DFT results

According to r²SCAN+rVV10, the (11-1) surface of HgV2O6 [P-1] (remark: perhaps lowered by a distortion) has an E_surf of 0.80 J m⁻².

According to r2SCAN meta-GGA, Cu4RbP2 [R-3m] has a formation energy of -0.25 eV atom⁻¹.